compound & symmetry & case & method & result \\
\hline
LaPtAl$_{4}$Ge$_{2}$ & R-3m & lattice fixed to that of LaNiAl$_{4}$Ge$_{2}$ & optPBE-vdW & density of states within about 0.2 eV of the Fermi level 0.235 states/eV per atom \\
zirconium dioxide & Pca2$_{1}$ & sheared by +2.4% between the [001] and [010] axes & BLYP & energy relative to the unstrained cell 1.573 meV/atom; shear stress 1.734 GPa \\